| formula | symmetry | system | measured | functional | remark | theoretical bandgap energy [eV] |
|---|---|---|---|---|---|---|
| beryllium zinc sulfide (BeZnS2) | Cm | - | - | DD-RSH-CAM | - | 4.76 |
| orthorhombic BaTiO3 | - | strained +4.5% in shear between [010] and [001] | unstrained BaTiO3 (tetragonal, P4mm): band gap = 3.26 eV (298 K) | RS-DDH | doubtful: the cell may not be fully relaxed | 3.62 |
| BeAg2I4 | I-42m | - | - | GFN1-xTB (tight binding) | - | 3.46 |
| stannite Cu2MnSnS4 | I-42m | under biaxial strain of +1% in the (110) plane | unstrained Cu2MnSnS4 (stannite, I-42m): band gap = 1.59 eV (direct) | HSE06 | - | 1.25 |
| intermetallic Sc3Ir2Ag | P4/mmm | - | - | HSE06 | - | 0.00 |
| intermetallic SrAuBi | F-43m | - | - | r2SCAN+SOC | - | 0.00 |
| intermetallic Ti2Sn | I4/mmm | fixed Hf2Sn cell | - | HSE06 | - | 0.00 |
| intermetallic SrLa | P-3m1 | fixed CaLa cell | - | HSE06 | - | 0.00 |
| scandium tantalum oxide (ScTaO4) | C2/c | - | - | HSE03 | - | 5.21 |
| Y3AlN4 | R3m | - | - | HSE06 | - | 2.61 |
| strontium copper germanide (SrCu2Ge) | R-3m | - | - | HSE06 | - | 0.00 |
| barium hafnium sulfide (Ba2Hf3S8) | C2/m | - | - | HSE06 | - | 2.61 |